formula, symmetry, method, result
Na2RuF6, P42/mnm, DFT-HSE06, theoretical smallest valence-to-conduction band separation at the same k-point 2.67 eV
PuThRb₂Se₄, "P2/m, no. 10", r2SCAN+rVV10, principal EFG component V_zz at the Th site -9.69 ×10²¹ V/m²; EFG asymmetry parameter η at the Th site 0.99; absolute value of eQV_zz/h at the thorium nucleus 729 MHz; highest Th NQR frequency 193 MHz
PaScAgS₄, "Imma, no. 74", DFT-r2SCAN, electron mass parallel to the b-axis 0.44 mₑ; m_e* along a 0.52 mₑ; m_e* along c 0.63 mₑ
BaY2Ag3, P4/mmm, DFT-r2SCAN, number of 5p electrons per barium atom in filled states 6.0; occupied Ba 5p band centre relative to E_F -14.25 eV; number of 4d electrons per yttrium atom in filled states 2.2; occupied Y 4d band centre relative to E_F -1.86 eV; number of 4d electrons per silver atom in filled states 9.8; occupied Ag 4d band centre relative to E_F -5.13 eV